RuLa4Si5O18 in No. 1
functional: PBE0
ΔHf: -2.97 eV/atom

VMg2BiO6 in No. 63
functional: r²SCAN
ΔHf: -2.49 eV/atom

Ag8CeLa7O16 in No. 166
functional: B3LYP
ΔHf: -2.48 eV/atom

Pt2CdSe3 in No. 164
functional: r²SCAN
ΔHf: -0.50 eV/atom

Dy2RhAl4Si2 in I4/mmm
functional: r²SCAN
ΔHf: -0.79 eV/atom

Ti15HfSr4Ba12O48 in No. 160
functional: r2SCANh
ΔHf: -3.45 eV/atom

Mo2NbO6 in No. 136
functional: GGA-PBEsol
ΔHf: -2.17 eV/atom

V32C15F in C2, no spin
functional: r²SCAN
ΔHf: -0.57 eV/atom

purple plague (gold dialuminide) in No. 225
functional: r²SCAN
ΔHf: -0.48 eV/atom
experimental value: formation enthalpy -30.2 kcal/mol (298 K)

Ga31InO48 in No. 146
functional: B3LYP
ΔHf: -1.93 eV/atom

Ti5N4 in No. 166
functional: r²SCAN
ΔHf: -1.75 eV/atom

Ca2Al3Ge in R-3m
functional: r²SCAN
ΔHf: -0.41 eV/atom

La4As3 in No. 220
functional: r2SCAN+rVV10
ΔHf: -1.55 eV/atom

Cd4Te3Se in No. 215
functional: r2SCAN+rVV10
ΔHf: -0.56 eV/atom

lithium nitridoferrate(III) (Li3FeN2) in No. 72
functional: r²SCAN
ΔHf: -0.56 eV/atom

Cu2CdGeTeSe3 in Cm
functional: r2SCAN+rVV10
ΔHf: -0.34 eV/atom

Sc2MnO4 in No. 74
functional: r²SCAN
ΔHf: -3.21 eV/atom

Ca3Ag3Ga8 in Immm
functional: r²SCAN
ΔHf: -0.43 eV/atom

Ho3Ge2Si3 in No. 190
functional: r²SCAN
ΔHf: -0.70 eV/atom

NiGe in Pm-3m
functional: r²SCAN
ΔHf: 0.04 eV/atom

Sc8BiS4 in No. 87
functional: r2SCAN+rVV10
ΔHf: -1.37 eV/atom

Ni24Ge8N in P4/mmm, no spin
functional: r²SCAN
ΔHf: -0.15 eV/atom

CoCuAg2O4 in No. 10
functional: PBE0
ΔHf: -0.60 eV/atom

Nb2RaO6 in No. 55
functional: r²SCAN
ΔHf: -3.08 eV/atom

Ta3ZrN6 in No. 206
functional: r²SCAN
ΔHf: -1.37 eV/atom

ZnSnN2 in Pmc21
functional: r²SCAN
ΔHf: -0.09 eV/atom

GeSb2Se4 in No. 166
functional: vdW-DF-cx
ΔHf: -0.26 eV/atom

InScTe3 in No. 160
functional: r²SCAN
ΔHf: -0.93 eV/atom

BiDySe3 in No. 160
functional: r2SCAN+rVV10
ΔHf: -1.28 eV/atom

RuSbS in P21/c
functional: r²SCAN
ΔHf: -0.54 eV/atom

AlAgPd2 in No. 225
functional: r²SCAN
ΔHf: -0.51 eV/atom

β-tin(II) tetraborate
functional: GGA-PBEsol
ΔHf: -2.31 eV/atom